Compound & Symmetry & Functional & Total energy with respect to the I4mm structure [meV per atom] \\
\hline
MgPtGa & P6$_{3}$/mmc & MACE-MPA-0 (machine-learned potential) & -73.00 \\